Calculated properties

| Crystal | System | Method | Eckart tunneling factor at the highest transition state (100 °C) | Eckart tunneling factor at the highest transition state (200 °C) | Eckart tunneling factor at the highest transition state (300 °C) | Eckart tunneling factor at the highest transition state (400 °C) |
|---|---|---|---|---|---|---|
| vapor-phase conversion of ScBr3 and SiH2I2 into ScBr2I and SiH2BrI by exchange of ligands | - | ωB97M-V//ωB97X-D3(BJ) | 1 | 1 | 1 | 1 |
| the gas-phase ligand exchange Cu(dmap)2 + SiH2Cl2 → CuH(dmap) + SiHCl2OCH(CH2N(CH3)2)(CH3) | dmap: 1-dimethylamino-2-propoxide | ωB97M-V//ωB97X-D3(BJ) | 1 | 1 | 1 | 1 |
| gas-phase abstraction Ru(acac)2(CO)2 + CH3 → Ru(CH3C(O)CHC(CH2)O)(acac)(CO)2 + CH4 | acac: acetylacetonate | ωB97M-V//ωB97X-D3(BJ) | 8.1 | 3.4 | 2.3 | 1.8 |
| gas-phase oxidative addition Ru(Me-amd)2(CO) + SiH2Cl2 → Ru(Me-amd)2(SiH2Cl)Cl(CO) | Me-amd: N,N'-dimethylacetamidinate | ωB97M-V//ωB97X-D3(BJ) | 1 | 1 | 1 | 1 |
| the gas-phase addition VOCl3 + Si2H6 → V(SiH3O)(SiH3)Cl3 | - | ωB97M-V//ωB97X-D3(BJ) | 1.1 | 1 | 1 | 1 |
| gas-phase reaction Ta(CH3)3Cl2 + HI → Ta(CH3)2Cl2I + CH4 | - | ωB97M-V//ωB97X-D3(BJ) | 1 | 1 | 1 | 1 |
| gas-phase reaction MoO2Br2 + CH3CH2OH → MoO2(CH3CH2O)Br + HBr | - | ωB97M-V//ωB97X-D3(BJ) | 1.4 | 1.2 | 1.1 | 1.1 |
| the gas-phase abstraction Al(C2H5)3 + NH2 → Al(CH3CH)(C2H5)2 + NH3 | - | ωB97M-V//ωB97X-D3(BJ) | 1 | 1 | 1 | 1 |
| gas-phase reaction CrO2Cl2 + (CH3)2NNH2 → CrO2(CH3N(CH3)NH)Cl + HCl | - | ωB97M-V//ωB97X-D3(BJ) | 1 | 1 | 1 | 1 |
| gas-phase silylation reaction Hf(N(CH3)2)4 + Si2H6 → Hf(N(CH3)2)3(SiH3) + SiH3N(CH3)2 | - | ωB97M-V//ωB97X-D3(BJ) | 1 | 1 | 1 | 1 |
| vapor-phase conversion of WH2(O)F2 and SiH4 into WH3(O)F and SiH3F by exchange of ligands | - | ωB97M-V//ωB97X-D3(BJ) (ωB97X-V for some structures) | 1 | 1 | 1 | 1 |
| the gas-phase protolysis MgCp2 + HI → MgCpI + CpH | - | ωB97M-V//ωB97X-D3(BJ) | 1 | 1 | 1 | 1 |